θ-copper dialuminide (I4/mcm, tetragonal)
functional: r2SCAN+rVV10
change in equilibrium volume relative to rev-vdW-DF2: -3.4 %

fluorite-type cobalt disilicide (Fm-3m, cubic)
functional: optB88-vdW
change in equilibrium volume relative to rev-vdW-DF2: 1.1 %